OH-terminated amorphous SiO₂ (4.1 OH nm⁻²), reaction O-H* + Hf(NEtMe)4 → O-Hf(NEtMe)3* + HNEtMe (Hf(NEtMe)4 = tetrakis(ethylmethylamido)hafnium) at a full inhibitor layer of acetic acid (bound by AcOH + OH* → C2H3O2* + H2O; 3.4 per nm²), slab cell with a surface area of 1.45 nm² by rev-vdW-DF2//r2SCAN+rVV10 (remark: not checked against measurements; one patch of a glass that a learned potential made; the slab has a lower form) → ΔE, separated reactants → adsorbed products -0.78 eV, reaction energy between isolated reactants and isolated products -0.86 eV
bare Rh(111), reaction MoO2Cl2 → MoO2Cl* + Cl* (dissociative adsorption), 0.99 nm² cell by rev-vdW-DF2//r2SCAN+rVV10 (remark: not checked against measurements; its electronic state is in doubt; r2SCAN+rVV10's magnetism here may be an artefact) → energy change on going from the separated reactants to the product -2.54 eV, reaction energy relative to the separated reactants, product at the best site found -2.66 eV